First-principles data

Formula, Case, Method, Remark, ¹⁷O quadrupolar coupling constant C_Q [MHz], Electric field gradient asymmetry parameter
amorphous InGaZnO4 with a low mass density of 5.24 g cm⁻³, "O atom (bonded to 3 Ga at 1.87 to 1.91 Å), quenched sample no. 4, free of defects", r2SCAN, such values missed their lab check; a learned potential made the glass, 5.69, 0.18